Calculated properties

Within hybrid DFT (HSE06), neutral V_Al (site 1 of 5) in Al5 In1 P6 (space group No. 156) (48-site supercell) (remark: doubtful) is found to have a net magnetic moment of the simulation cell (spin only) of 0.500 Bohr magnetons and a largest on-site spin moment of 0.082 Bohr magnetons.

Within DFT-PBEsol, neutral V_Lu in zircon-type LuPO4 (space group No. 141) (36-site supercell) is found to have a net magnetic moment of the simulation cell (spin only) of 3 Bohr magnetons and a largest on-site spin moment of 0.310 Bohr magnetons.

Nb substituting for Zr in ZrPtS4 (space group P3m1) (1 in 4) was studied in r2SCANh (remark: doubtful), where its net magnetic moment of the simulation cell (spin only) equals 0.500 Bohr magnetons and its largest on-site spin moment equals 0.276 Bohr magnetons.

Mn substituting for Sc in BiScO3 (space group R3c) (1 in 6) was studied in DFT-PBE, where its net magnetic moment of the simulation cell (spin only) equals 4 Bohr magnetons and its largest on-site spin moment equals 3.153 Bohr magnetons.

Within PBEsol+U, Cu substituting for Mn in MnS (space group R-3m) (1 in 14) is found to have a net magnetic moment of the simulation cell (spin only) of 4 Bohr magnetons and a largest on-site spin moment of 4.477 Bohr magnetons.

As_Se (site 1 of 2) in Ga3 In1 S2 Se2 (space group No. 156) (substitution level 1/8) was studied in DFT-PBE (remark: doubtful), where its net magnetic moment of the simulation cell (spin only) equals 0.471 Bohr magnetons and its largest on-site spin moment equals 0.039 Bohr magnetons.

Within DFT-PBE, neutral V_Ba in Ba1 O6 Sr1 Ti2 (space group No. 107) (40-site supercell) (remark: doubtful: the moment doesn't fit the electron count, so bands are partly filled on this k-mesh) is found to have a net magnetic moment of the simulation cell (spin only) of 0.854 Bohr magnetons and a largest on-site spin moment of 0.054 Bohr magnetons.

Neutral V_Ge in hexagonal GeO2 (27-site supercell) was studied in PBE+D3(BJ), where its net magnetic moment of the simulation cell (spin only) equals 4 Bohr magnetons and its largest on-site spin moment equals 0.824 Bohr magnetons.